PBEsol on HSE06 geometries gives the C–Mg complex (C_B–Mg_B) in zinc-blende BN (charge -1, spin 1/2, about C1 symmetry, nucleus: B with 4 N at 1.54 to 1.57 Å, 2.31 Å from the atom with the most spin) (remark: this charge is never the stable one) a ¹¹B Fermi contact term A_iso of 11.9 MHz, a dipolar hyperfine coupling T of ¹¹B (A∥ = a_iso + 2T) of 0.92 MHz, a ¹¹B nuclear quadrupole coupling eQV_zz/h of 0.32 MHz and an atomic spin population (Voronoi partitioning) of 0.022 electrons.
HSE06 hybrid DFT predicts that B on Ga's site next to Ga on As's site in zinc-blende GaAs (F-43m) (charge +1, spin 1/2, about Cs symmetry, nucleus: B with 1 Ga at 2.09 Å and 3 As at 2.14 to 2.16 Å, part of the defect, 2.09 Å from the atom with the most spin) (remark: probably depends on the cell's size; in a test radical the isotropic part was over 25% off the all-electron value) has a ¹¹B Fermi contact term A_iso of -12.3 MHz and a dipolar hyperfine coupling T of ¹¹B (A∥ = a_iso + 2T) of -0.38 MHz.
PBEsol on HSE06 geometries predicts that Al on Si's site next to B on Si's site in HfSiO4 (I41/amd) (charge -1, spin 1/2, about Cs symmetry, nucleus: B with 4 O at 1.45 to 1.62 Å, part of the defect, 1.62 Å from the atom with the most spin) has a ¹¹B Fermi contact term A_iso of -12.5 MHz, a dipolar hyperfine coupling T of ¹¹B (A∥ = a_iso + 2T) of 1.49 MHz, a ¹¹B nuclear quadrupole coupling eQV_zz/h of 1.20 MHz and an atomic spin population (Voronoi partitioning) of -0.012 electrons.
r2SCAN on HSE06 geometries predicts that the B–F complex (B_Mg–F_O) in periclase (MgO) (charge +1, spin 1/2, about Cs symmetry, nucleus: B with 3 O at 1.51 to 1.53 Å and 3 Mg at 2.53 to 2.54 Å, part of the defect and with the most spin) (remark: in a test radical the isotropic part was over 25% off the all-electron value) has a ¹¹B Fermi contact term A_iso of 637 MHz and a dipolar hyperfine coupling T of ¹¹B (A∥ = a_iso + 2T) of 37.4 MHz.
r2SCAN on HSE06 geometries gives B on Al's site next to Mg on Al's site in wurtzite AlN (P63mc) (charge +1, spin 1, about Cs symmetry, nucleus: B with 3 N at 1.48 to 1.53 Å, part of the defect, 2.76 Å from the atom with the most spin) (remark: in a test radical the isotropic part was over 25% off the all-electron value) a ¹¹B Fermi contact term A_iso of -0.06 MHz and a dipolar hyperfine coupling T of ¹¹B (A∥ = a_iso + 2T) of 0.23 MHz.
r2SCAN on HSE06 geometries predicts that B on Si's site next to Si on N's site in beta-Si3N4 (P63/m) (charge +1, spin 1/2, on the N site with 3 Si at a mean 1.73 Å, about C1 symmetry, nucleus: B with 3 N at 1.51 to 1.55 Å and 1 Si at 2.17 Å, part of the defect, 2.17 Å from the atom with the most spin) (remark: in a test radical the isotropic part was over 25% off the all-electron value) has a ¹¹B Fermi contact term A_iso of 2.30 MHz and a dipolar hyperfine coupling T of ¹¹B (A∥ = a_iso + 2T) of 10.5 MHz.
r2SCAN on HSE06 geometries predicts that the B–Mg complex (B_Si–Mg_Si) in 4H-CSi (P63mc) (4H polytype, charge 0, spin 3/2, on the quasi-cubic site of Si and the quasi-cubic site of Si, about C1 symmetry, nucleus: B with 4 C at 1.67 to 1.77 Å, part of the defect, 1.67 Å from the atom with the most spin) (remark: the ground state is unsure; in a test radical the isotropic part was over 25% off the all-electron value) has a ¹¹B Fermi contact term A_iso of -8.26 MHz and a dipolar hyperfine coupling T of ¹¹B (A∥ = a_iso + 2T) of 0.68 MHz.